Calculated properties

With r2SCAN, we obtain for IrNiZr<sub>2</sub> (space group Amm2, #38) an ε<sub>2</sub> at 3 eV excluding the intraband (Drude) term of 17 and an ε<sub>2</sub> at 5 eV excluding the intraband (Drude) term of 12.